{"compound": "InGaZnO4 in the amorphous phase", "system": "In atom (neighbours O at 2.10, 2.14, 2.20, 2.28, 2.29 and 2.32 Å; nearest metal Zn at 3.01 Å; 3.93 Å from the defect) at an O vacancy (charge +1; the missing O was bonded to 1 In, 1 Ga and 2 Zn; nearest metals Ga at 1.9 Å, Zn at 2.3 Å, In at 2.4 Å, Zn at 2.4 Å and In at 3.6 Å)", "method": "HSE06 on r2SCAN geometries", "remark": "a learned potential made the glass; it may ionize in a larger cell; this form is never the stable one in HSE06", "s-orbital spin population in the atom's PAW sphere [electrons]": 0.003, "spin-up minus spin-down p occupancy of the atom's PAW sphere [electrons]": 0.001, "net spin of d character in the atom's projector augmented-wave sphere [electrons]": 0.000}